HSE06 predicts that cubic La3InC (space group #221) (r2SCAN-optimized geometry) has a mean Fermi velocity of 3.21 ×10⁵ m/s.
LAK gives tetragonal BaCd11 (space group #141) (r2SCAN-optimized geometry) a mean Fermi velocity of 8.50 ×10⁵ m/s.